Simulation summary

When trigonal SnPb2Se2Te (P3m1) is calculated with PBEsol (remark: without LO-TO splitting), the highest zone-center phonon is 148 cm⁻¹.
When tetragonal CdMgGe2P4 (I-4) is calculated with LMBJ, the hole mass (harmonic mean over directions) is 0.354 m_e.